Simulation summary

Within DD-RSH-CAM, Mnᵢ in ordered AlSb₀.₁₂₅As₀.₈₇₅ [F-43m] (ordered alloy) is found to have a nearest-neighbour distance dNN of Mn (neighbour: As), charge +2 of 2.55 Å and a nearest-neighbour distance dNN of Mn (neighbour: As), charge +1 of 2.54 Å.